| crystal | symmetry | functional | remark | energy of mixing from BaLaCuBO5 and SrLaCuBO5 in the P4bm structure [meV/atom] |
|---|---|---|---|---|
| BaSrLa2Cu2B2O10 | P4, #75 | DFT (PBE) | doubtful: it includes the strain energy of another functional's geometry | 1.063 |